Within r2SCAN, a Zn atom (bonded to 4 O and 1 H; to 4 O without the defect; 1.82 Å from the defect) at interstitial H (charge -1; as H on metal; nearest metals In at 1.8 Å, Zn at 1.8 Å, Ga at 2.8 Å, In at 2.9 Å and Zn at 3.0 Å) in amorphous In-Ga-Zn oxide (In:Ga:Zn = 4:2:3) (remark: such values missed their lab check; a learned potential made the glass; usually not the lowest form at this charge) is found to have a ⁶⁷Zn NMR quadrupolar coupling parameter C_Q of 20.5 MHz and an electric-field-gradient (EFG) asymmetry η of 0.55.
An O atom (bonded to 3 In and 1 Zn at 1.97 to 2.48 Å) in amorphous In-Ga-Zn-O (In:Ga:Zn = 2:1:1) (sample 4, generated by quenching, no defect introduced) was studied in r2SCAN (remark: such values missed their lab check; a learned potential made the glass), where its ¹⁷O QCC (C_Q) equals -2.61 MHz and its electric-field-gradient (EFG) asymmetry η equals 0.61.
An O atom (bonded to 2 In, 1 Ga and 1 Zn; 4.00 Å from the defect) at interstitial H (charge +1; as a hydroxyl; nearest metals In at 2.6 Å, In at 2.7 Å, Zn at 2.7 Å, Zn at 2.8 Å and Zn at 3.0 Å) in amorphous In-Ga-Zn-O (In:Ga:Zn = 2:1:2) was studied in HSE06 on r2SCAN geometries (remark: such values missed their lab check; a learned potential made the glass; the sign means little, as η is near 1), where its ¹⁷O QCC (C_Q) equals 1.06 MHz.
Within ωB97M-V//r2SCAN+rVV10 with a CCSD(T) cluster correction, the reaction Al(CH3)3(g) + H* → Al(CH3)2* + CH4(g) (exchange with a surface group; the two bonds swap partners) at a surface Si atom at a step's edge on H-covered (000-1) surface of the 4H polytype of SiC, with bilayer steps (2.62 nm² surface cell) (remark: not checked against measurements) is found to have an E_ads before reaction (negative = bound) of -0.76 eV, a reaction energy from separated reactants to separated products of -0.21 eV, a reaction energy ΔE, separated reactants → adsorbed products (before desorption) of -0.39 eV and a desorption energy of the volatile product of 0.18 eV.
CH3C(CH3)CH3 on the N/Ti-terminated (100) surface of TiN was studied in optB88-vdW//rev-vdW-DF2 (remark: the same calculation in rev-vdW-DF2 missed its lab check), where its ΔE_f [CH4(g)/H2(g) reference] equals 2.16 eV.
Within r2SCAN, an O atom (bonded to 1 In, 1 Ga and 2 Zn; 3.75 Å from the defect) at an O vacancy (charge +2; the missing O was bonded to 1 In, 2 Ga and 1 Zn; nearest metals Ga at 1.9 Å, Ga at 2.2 Å, Zn at 2.3 Å, In at 2.7 Å and Ga at 3.0 Å) in amorphous In-Ga-Zn oxide (In:Ga:Zn = 2:3:1) (remark: such values missed their lab check; a learned potential made the glass; the sign means little, as η is near 1) is found to have a ¹⁷O QCC (C_Q) of 2.65 MHz and an electric-field-gradient (EFG) asymmetry η of 0.98.
N segregated at the fcc Cu Σ5 (310)[001] symmetric tilt GB (at interstitial sites, 2.47 atoms nm⁻² of solute) was studied in LAK + Landauer transport (remark: the same calculation in r2SCAN missed its lab check on pure metals' clean boundaries; may not be converged), where its increase in resistance-area product over the clean boundary equals 0.404 fΩ m², its specific resistance equals 0.561 fΩ m², its mean probability of electron backscattering at the interface equals 39.0 % and its area-normalized Landauer conductance equals 0.6962 ×10¹⁵ S/m².
Within r2SCAN+rVV10, one Rh atom on free-standing graphene with a single C vacancy (remark: this method missed its lab check) is found to have a binding energy at the most stable site, relative to the free atom (positive = bound) of 8.13 eV, an energy at the penetration transition state, referenced to the free atom of -4.35 eV, a relative energy of the deepest site (zero: Rh atom in its bulk) of -2.34 eV, an energy of the penetration transition state referenced to bulk Rh of 1.43 eV, a ΔE at the most stable site, relative to an adatom on the defect-free sheet of -6.73 eV and an energy of the penetration transition state referenced to the adatom on the pristine sheet of -2.96 eV.
Within ωB97M-V//r2SCAN+rVV10, HF on a-HfO2 with 6.7 F per nm² (molecular adsorbate, areal density 0.84 nm⁻²) (remark: not checked against measurements; one small patch, and a learned potential made the glass; the surface is metastable, as it has a lower form; at best metastable, as a reacted form is lower in r2SCAN+rVV10; a bond of the surface opens) is found to have an adsorbate binding energy E_b (more negative = stronger binding) of -1.03 eV.
the gas-phase reaction GeH3(OH) → GeH3 + OH was studied in PBE0-D3(BJ) (remark: not checked against measurements), where its bond dissociation energy at 298 K (as an enthalpy) equals 401.8 kJ/mol and its reaction entropy at a temperature of 298 K and a pressure of 1 bar equals 141 J/(mol K).
Mo_5 on clean rutile TiO2(110) (most stable cluster geometry obtained, surface reaction not included) was studied in PBEsol (remark: the same calculation in r2SCAN+rVV10 missed its lab check; depends on the slab's thickness), where its per-atom dissociation energy of the supported cluster into isolated adatoms equals 2.03 eV, its detachment energy of one atom to an isolated adatom equals 3.07 eV, its ΔE per atom relative to bulk metal equals 1.92 eV, its E_b/n relative to isolated gas-phase atoms (positive = bound) equals 5.20 eV and its fragmentation energy, N → 3 + 2 atoms, both fragments adsorbed equals 3.99 eV.
Within HSE06, an O vacancy near the interface of amorphous Al2O3 on amorphous SiO2 (2.6 Å into the amorphous Al2O3 from interface 1, at a site bonded to 3 Al, Fermi level at the VBM of amorphous Al2O3, against O2 molecules) (remark: one site in one model; not checked against measurements) is found to have an E_f (q = +1) of 1.92 eV, an E_f (q = 0) of 5.80 eV and an E_f (q = -1) of 11.79 eV.
Within scalar-relativistic LDA, a neutral Kr atom interacting with a neutral Cs atom in vacuum (ΔE = E_pair − ΣE_atom, lowest electronic state identified) (remark: not checked against measurements) is found to have an interaction energy ΔE_int at 0.7 Å of 979.1 eV, an interaction energy ΔE_int at 0.8 Å of 597.9 eV, an interaction energy ΔE_int at 0.9 Å of 383.5 eV, an interaction energy ΔE_int at 1 Å of 258.1 eV, an interaction energy ΔE_int at 1.1 Å of 179.5 eV and an interaction energy ΔE_int at 1.2 Å of 126.8 eV.
Within PBEsol, vacancy-compensated Sr-doped Pca2₁ ZrO2, Sr on 3.12% of cation sites and vacancies on 1.56% of O sites ((111) epitaxial film, biaxial strain of +1%, alloy modelled by one Zr31SrO63 SQS, spatially uniform switching via a tetragonal structure) (remark: the same calculation in r2SCAN+rVV10 missed its lab check; real films switch at far lower fields) is found to have an intrinsic switching field from the maximum slope of the energy path, forward of 7.6 MV/cm and an intrinsic coercive field from the maximum slope of the switching path, backward of 4.0 MV/cm.
Within r2SCAN molecular dynamics, the recoil ejection of SiH from the surface of (2×1)-reconstructed silicon (100) surface with one hydrogen atom bonded to each dimer atom (kick 25° from the outward normal at a random open azimuth to the group SiH as a whole, which has 3 Si-Si bonds to the surface and whose Si lies 1.39 Å below the highest atom, 1.18 nm² cell at 0 K) (remark: not checked against measurements) is found to have an estimated kinetic energy of outward center-of-mass motion of escaped SiH for a recoil of 9.44 eV of 0.17 eV, an estimated kinetic energy of outward center-of-mass motion of escaped SiH for a recoil of 9.959 eV of 0.57 eV and an estimated kinetic energy of outward center-of-mass motion of escaped SiH for a recoil of 11.3 eV of 1.77 eV.
B-doped wurtzite GaN with B on 8.33% of cation sites (0 GPa, Ga44B4N48 quasirandom supercell, single configuration) was studied in LDA (remark: not checked against measurements), where its basal-plane static dielectric constant at fixed strain equals 9.83 and its κ_33 (static, fixed strain) equals 10.93.
A surface Ir atom (bonded to 9 Ir, and to N and Zr of the adsorbate; 0.2 Å above the adsorbate-free surface's top heavy atom; one of 2 alike) beside reacted ZrCp(NMe2)3 (split into C9H17N2Zr (on Ir) and C2H6N (on Ir)) on clean (111) surface of iridium (at a coverage of 0.98/nm²) was studied in RPBE ΔSCF on r2SCAN+rVV10 geometries (remark: its lab check passed, but had no case like this; other products may be lower), where its E_B(Ir 4f7/2) (E_F = 0, calibrated to one experimental line) equals 60.66 eV and its ΔBE(Ir 4f7/2) vs. the substrate peak equals -0.14 eV.
Within r2SCAN + Kubo-Greenwood on PBEsol geometries, Si randomly substituted for Rh in rhodium monosilicide [P213] (concentration 12% on the rhodium sublattice, 6.2 per 100 sites overall, frozen ions, orientationally averaged) (remark: not checked against measurements; may be somewhat high, as the method gives the perfect crystal a resistivity too; the host has few or slow carriers, so it may be off severalfold; the lattice partly rebuilt itself on relaxing; a cell changed shape, which a film might not allow; not fully relaxed) is found to have a residual resistivity ρ_0 of 287 μΩ cm and a ratio of residual resistivity ρ_0 to defect content of 46 μΩ cm per % of sites.
the reaction Rh(acac)(CO)2* → Rh(CH3C(O)CHC(CH2)O)(CO)2* + H* on Rh(111) precovered with 23.5 B per nm² (1.57 nm² cell, acac: acetylacetonate) was studied in RPBE//rev-vdW-DF2 (remark: the layer has a lower arrangement that the search missed; the barrier may be too high, as the path starts above the reactants' lowest state; the surface itself rearranges; the search may have missed a lower arrangement of the layer), where its transition-state energy relative to the gas-phase reactant equals 0.94 eV and its transition-state energy relative to that on the clean surface, both referenced to the gas phase equals 1.19 eV.
dissociative ionization of gaseous MoH(CO)3 into Mo(CO)3 + H⁺ + 2 e⁻ by electron impact was studied in B2GP-PLYP-D3(BJ)//ωB97X-D3(BJ) (remark: not checked against measurements), where its 0 K thermochemical limit for the reaction equals 15.08 eV.
Within r2SCAN, the Cl–vacancy complex (Cl_{O}–V_{Zr}) in monoclinic zirconium oxide [P21/c] (O site (3 × Zr, 2.05–2.16 Å), q = -3) is found to have a Bader charge of one O atom 2.4 Å from the defect center of -1.20 e, a Bader charge of one O atom 2.5 Å from the defect center of -1.29 e, a Bader charge of one O atom 2.6 Å from the defect center of -1.24 e, a Bader charge of one O atom 2.7 Å from the defect center of -1.30 e, a Bader charge of one O atom 2.9 Å from the defect center of -1.28 e and a Bader charge of one Zr atom 3.0 Å from the defect center of 2.61 e.
A Zn atom (bonded to 4 O; 3.43 Å from the defect) at an O vacancy holding two H (charge +2; as one H on metal and a hydroxyl; the missing O was bonded to 2 Ga and 1 Zn; nearest metals Ga at 1.7 Å, Ga at 1.9 Å, In at 4.0 Å, Ga at 4.0 Å and Zn at 4.2 Å) in amorphous InGaZnO4 of low density (5.24 g/cm³) was studied in r2SCAN (remark: such values missed their lab check; a learned potential made the glass), where its ⁶⁷Zn NMR quadrupolar coupling parameter C_Q equals 22.9 MHz and its electric-field-gradient (EFG) asymmetry η equals 0.58.
Within B2GP-PLYP-D3(BJ)//ωB97X-D3(BJ), the gas-phase dissociative electron attachment e⁻ + CF2=CH → CF2 + CH⁻ (parent molecule: 2,2-difluorovinyl radical) (remark: not checked against measurements) is found to have a 0 K thermochemical limit for the reaction of 3.75 eV.
Within rev-vdW-DF2, the band of the umbrella of CH3 bonded to C (one mode per cell) at the reacting site after the step EtSH → SEt* + H* (EtSH dissociates at a bond to H) on clean (0001) surface of cobalt (cell area 0.8 nm²) (remark: such values missed their lab check in r2SCAN+rVV10; the product may have lower forms) is found to have a vibrational frequency in the harmonic approximation of 1353 cm⁻¹.
Within harmonic transition-state theory on r2SCAN+rVV10//rev-vdW-DF2, the decomposition of surface-bound BH2F to surface-bound BH2 and fluorine adatom on W(110) (remark: the same calculation in rev-vdW-DF2 missed its lab check on barriers) is found to have a log10 of the rate constant of the forward reaction in s⁻¹ at 200 °C of 7.5, a log10 of the rate constant of the forward reaction in s⁻¹ at 300 °C of 8.4, a log10 of the rate constant of the forward reaction in s⁻¹ at 400 °C of 9.0, a log10(k_rev/s⁻¹) at 300 °C, per site at unit coverages of 4.7 and a log10 of the reactive uptake coefficient per gas-surface collision at T = 300 °C of 0.0.
the reactant complex of the gas-phase reaction HfCp2Cl2 + HOSiH2OSiH2OH → Hf(OSiH2OSiH2OH)CpCl2 + CpH (singlet; path: direct proton transfer from the second OH; second reactant: a molecular model of a pair of neighbouring silanols; surface modeled: silica) was studied in r2SCAN-D4//ωB97X-D3(BJ) (remark: not checked against measurements), where its enthalpy at 298 K with respect to the infinitely separated reactants equals -45.6 kJ/mol.
Ga0.75Sc0.25N:La (12.5 cat%), layered hexagonal structure with the layers fixed flat (0 GPa, Ga30Sc12La6N48 quasirandom supercell, single configuration) was studied in HSE06 on r2SCAN+rVV10 geometries (remark: not checked against measurements), where its ΔE_v relative to wurtzite (anion alignment) equals 0.47 eV and its conduction band minimum relative to that of the wurtzite phase, anion-aligned equals -0.11 eV.
Ni incorporated on the Al sublattice in α-aluminium oxide (defects of charge +1 at 1×10²⁰ cm⁻³, no scattering by free electrons or holes, mean over crystal directions) was studied in HSE06 (partly with r2SCAN force constants) + T-matrix and Boltzmann transport (remark: the same calculation in r2SCAN missed its lab check on dopants that give free carriers; the defect's scattering is probably a little low), where its phonon thermal conductivity at 300 K with defect-induced force-constant changes but no mass difference equals 35.6 W m⁻¹ K⁻¹.
B incorporated on the Si sublattice in α-quartz silicon dioxide [P3221] (total spin moment of 1 μB in the 0 charge state and 0 μB in the -1 charge state) was studied in HSE06 (remark: such energies were too low in their lab check), where its photon energy of vertical emission on electron capture at charge 0, if radiative equals 3.32 eV, its vertical defect-to-conduction-band transition energy, initial charge -1 equals 6.97 eV, its photon energy of vertical emission on hole capture at charge -1, if radiative equals 0.85 eV and its vertical optical ionization energy, hole to the valence band, initial charge state 0 equals 4.50 eV.
the aqueous half-reaction [Cu(C2H3O2)(H2O)5]⁺ + e⁻ ⇌ [Cu(C2H3O2)(H2O)] + 4 H2O (ligand, in any protonation state: acetate) was studied in PBE0-D3(BJ)/SMD//B3LYP-D4 with 12 explicit outer waters (remark: the method's mean absolute error on like measurements is 0.19 V), where its E° vs SHE equals 0.30 V.
F⁻ attack on the germanium model cluster GeH(GeH3)(OH)-GeH3 with Ge–Ge bond rupture in aqueous solution (explicit solvation by 3 extra waters, 1 molar etchant, direct channel, not via an adduct) was studied in PBE0-D3(BJ)/SMD//B3LYP-D4 (remark: this method missed its lab check; the change with temperature is unreliable; ωB97M-V's barriers for Ge and SiGe are far above those from measured etch rates), where its log10 of the Eyring rate constant per bond (s⁻¹) at 80 °C and 1 M etchant equals -7.0.
Within r2SCAN+rVV10, BMe3 adsorbed on bare NiAl(110) (molecular adsorbate, areal density 1.08 nm⁻²) (remark: this method missed its lab check) is found to have an adsorbate binding energy E_b (more negative = stronger binding) of -0.36 eV.